{"compound": "clean Cu(111)", "system": "reaction RuO4 → RuO3* + O* at a full inhibitor layer of (dimethylamino)dimethyl(octyl)silane (bound by SiMe2(nOct)(NMe2) → SiC12H28N* + ½ H2; 1.3 per nm²), 1.48 nm² supercell", "method": "r2SCAN+rVV10", "remark": "not checked against measurements", "ΔE‡ relative to the separated reactants [eV]": -3.13, "barrier height measured from the adsorbed state [eV]": 0.88, "change in transition-state energy on inhibition, inhibited minus uninhibited, most favourable site on each surface [eV]": -0.32, "E(adsorbed products) − E(separated reactants) [eV]": -3.23}
{"compound": "TiN(100) (clean surface)", "system": "reaction Ru(chd)(CO)3 → Ru(chd)(CO)2* + CO* (Ru(chd)(CO)3 = tricarbonyl(1,3-cyclohexadiene)ruthenium) at a full inhibitor layer of butanethiol (bound by BuSH → C4H9S* + ½ H2; 5.6 per nm²), less one molecule per cell,, 1.78 nm² supercell", "method": "optB88-vdW//r2SCAN+rVV10", "remark": "not checked against measurements; from a constrained structure, not a true saddle; the inhibitors move aside, over an unknown barrier; the reference layer relaxed to a lower form; the true top may be higher", "ΔE‡ relative to the separated reactants [eV]": 1.90, "barrier height measured from the adsorbed state [eV]": 2.61, "change in transition-state energy on inhibition, inhibited minus uninhibited, most favourable site on each surface [eV]": 2.65}
{"compound": "amorphous SiO2 with 4.1 OH/nm²", "system": "reaction O-[C3H9Si]* + Hf(OtBu)4 → O-Hf(OtBu)3* + [C3H9Si]OtBu (Hf(OtBu)4 = tetrakis(tert-butoxo)hafnium) at a full inhibitor layer of (dimethylamino)trimethylsilane (bound by SiMe3(NMe2) + H* → SiC3H9* + C2H7N; 2.8 per nm²), 1.45 nm² supercell", "method": "r2SCAN+rVV10", "remark": "not checked against measurements; one patch of a glass that a learned potential made; the slab has a lower form", "ΔE‡ relative to the separated reactants [eV]": 1.95, "barrier height measured from the adsorbed state [eV]": 2.77, "E(adsorbed products) − E(separated reactants) [eV]": 1.63, "overall energy change of reaction from isolated reactants to isolated products [eV]": -0.23}
{"compound": "clean Ru(0001)", "system": "reaction Hf(NMe2)4 → C8H23HfN4* + H* (by C-H scission; Hf(NMe2)4 = tetrakis(dimethylamido)hafnium) at a full inhibitor layer of isopropanol (bound by iPrOH → C3H7O* + ½ H2; 3.8 per nm²), 1.57 nm² supercell", "method": "r2SCAN+rVV10", "remark": "not checked against measurements; an unconfirmed saddle; the inhibitors move aside, over an unknown barrier", "ΔE‡ relative to the separated reactants [eV]": 0.49, "barrier height measured from the adsorbed state [eV]": 1.13, "change in transition-state energy on inhibition, inhibited minus uninhibited, most favourable site on each surface [eV]": 4.07}
{"compound": "amorphous Si3N4 with 4.3×10¹⁴ cm⁻² NH2 and 4.3×10¹⁴ cm⁻² NH", "system": "reaction C11H19O2* + H2 → Hthd + H* at a full inhibitor layer of 2,2,6,6-tetramethyl-3,5-heptanedione (enol) (bound by Hthd + NH2* → C11H19O2* + NH3; 1.7 per nm²), 1.16 nm² supercell", "method": "rev-vdW-DF2//r2SCAN+rVV10", "remark": "r2SCAN+rVV10 missed its lab check on layers' densities and losses; crowded by its periodic images; its edge-sharing tetrahedra may be unusually reactive; one patch of a glass that a learned potential made; the slab has a lower form", "ΔE‡ relative to the separated reactants [eV]": 1.79, "greatest barrier out of a local minimum on the reaction path [eV]": 1.66}
{"compound": "Si28B24N54C8H10 model of amorphous SiBCN with 8 at.% hydrogen", "system": "reaction Si-N + H2 → Si-H + H-N of one molecule with one Si-N bond, one typical reaction site, bond length 1.74 Å, first shell of the attacked Si: 4 N, of the leaving N: 1 B and 2 Si at 116° and 121° to the bond", "method": "r2SCAN+rVV10", "remark": "barely checked against measurements; the glass is a bond-switching model; other bonds change too; this glass's gap and easiest reactions may be those of defects; probably about 0.2 eV too low, to judge by coupled cluster on molecules; the attacked bond doesn't fully break", "transition-state energy relative to the gas-phase molecule and pristine glass [eV]": 2.21, "Ea (from the molecule's lowest state next to the bond) [eV]": 1.77}
{"compound": "hydroxylated monoclinic ZrO2(-111), with 4.5 bridging OH per nm²", "system": "reaction O-[C4H12NSi]* + Hf(NMe2)4 → O-Hf(NMe2)3* + [C4H12NSi]NMe2* (Hf(NMe2)4 = tetrakis(dimethylamido)hafnium) at a full inhibitor layer of bis(dimethylamino)dimethylsilane (bound by SiMe2(NMe2)2 + H* → SiC4H12N* + C2H7N; 2.3 per nm²), less one molecule per cell,, 1.33 nm² cell", "method": "r2SCAN+rVV10", "remark": "not checked against measurements; an unconfirmed saddle", "ΔE‡ relative to the separated reactants [eV]": 1.77, "barrier height measured from the adsorbed state [eV]": 3.76}
{"compound": "bare W(110)", "system": "reaction Hf(NMe2)4 → C8H23HfN4* + H* (by C-H scission; Hf(NMe2)4 = tetrakis(dimethylamido)hafnium) at a full inhibitor layer of iodoethane (bound by EtI → C2H4* + I* + ½ H2; 2.7 per nm²), less one molecule per cell,, 1.48 nm² cell", "method": "rev-vdW-DF2//r2SCAN+rVV10", "remark": "not checked against measurements; the inhibitors move aside, over an unknown barrier; the reference layer relaxed to a lower form", "ΔE‡ relative to the separated reactants [eV]": 0.01, "barrier height measured from the adsorbed state [eV]": 0.86, "change in transition-state energy on inhibition, inhibited minus uninhibited, most favourable site on each surface [eV]": 3.05, "E(adsorbed products) − E(separated reactants) [eV]": -1.37}